When Fe₁₂As₅ in R32 is calculated with r²SCAN, the calculated bandgap is 0.00 eV.
When Al2SnTe in I-42d is calculated with HSE06, the calculated bandgap is 1.64 eV.
We ran HSE06 on NaI3O8 in P-4 and found that its calculated bandgap is 4.65 eV.
We ran HSE06 on Sn₄Sm₃Pr₂ in P2₁/c (remark: 4f levels left out) and found that its calculated bandgap is 0.00 eV.
We ran r2SCAN+rVV10 on In₂Te₂Se in Cc and found that its calculated bandgap is 1.30 eV.
When InLiTe₂ in I4̄2d is calculated with HSE06+D3, the calculated bandgap is 2.47 eV. In the lab, it shows a band gap of 1.5 eV (tetragonal, direct).
When Ba₂TeCl₂ in Pnma is calculated with HSE06, the calculated bandgap is 2.45 eV.
When Al₂Au₇Ag in I4/mmm is calculated with HSE06, the calculated bandgap is 0.00 eV.
When AlYTe₃ in Ama2 is calculated with HSE06, the calculated bandgap is 1.62 eV.
We ran HSE06 on Sc₂Se₂S in C2/m and found that its calculated bandgap is 1.53 eV.
When Sn₄S₅ in C2/m is calculated with HSE06, the calculated bandgap is 1.09 eV.
When half-Heusler PtTiGe is calculated with evGW0, the calculated bandgap is 1.23 eV.
When TaFeBa₄O₈ in Cmmm is calculated with r2SCAN+U, the calculated bandgap is 2.21 eV.
When Li6MgI8 in Fm-3m is calculated with HSE06, the calculated bandgap is 4.49 eV.
We ran HSE06 on Cs2LiScCl6 in R-3m and found that its calculated bandgap is 5.42 eV.
We ran r²SCAN on HfCaN₂ in R3̄m and found that its calculated bandgap is 0.87 eV.